{"formula": "RbPt2Cd3", "sg": "Cmcm, orthorhombic", "xc": "r²SCAN", "bulk resistivity at room temperature [μΩ cm]": 41.2}
{"formula": "Dy2InGe2", "sg": "P4/mbm, tetragonal", "xc": "r²SCAN", "bulk resistivity at room temperature [μΩ cm]": 52.2}
{"formula": "Ti2Be2C3", "sg": "P-3m1, trigonal", "xc": "r²SCAN", "bulk resistivity at room temperature [μΩ cm]": 16.0}
{"formula": "LiNiAl2", "sg": "Fm-3m, cubic", "xc": "r²SCAN", "bulk resistivity at room temperature [μΩ cm]": 4.9}
{"formula": "Ge4Te5", "sg": "P-3m1, trigonal", "xc": "r²SCAN", "bulk resistivity at room temperature [μΩ cm]": 85.0}
{"formula": "Pd2Cu3", "sg": "C2/m, monoclinic", "xc": "r²SCAN", "bulk resistivity at room temperature [μΩ cm]": 2.8}
{"formula": "ZrBeSi", "sg": "P6_3/mmc, hexagonal", "xc": "r²SCAN", "bulk resistivity at room temperature [μΩ cm]": 14.5}
{"formula": "Ni2SbTe2", "sg": "P63/mmc", "xc": "r²SCAN", "bulk resistivity at room temperature [μΩ cm]": 30.4}
{"formula": "ZrSiSe", "sg": "P4/nmm", "xc": "GGA-PBEsol", "bulk resistivity at room temperature [μΩ cm]": 21.0}
{"formula": "Ti3VMoC5", "sg": "R3m, rhombohedral", "xc": "r²SCAN", "bulk resistivity at room temperature [μΩ cm]": 56.3}
{"formula": "ScBeSi", "sg": "P-6m2, hexagonal", "xc": "GGA-PBEsol", "bulk resistivity at room temperature [μΩ cm]": 12.6}
{"formula": "MgHf5N6", "sg": "C2/m, monoclinic", "xc": "r²SCAN", "bulk resistivity at room temperature [μΩ cm]": 21.9}